Computed values

[DFT (LDA)] LiBiTi2O6 (space group R3, #146): formation energy = -2.82 eV per atom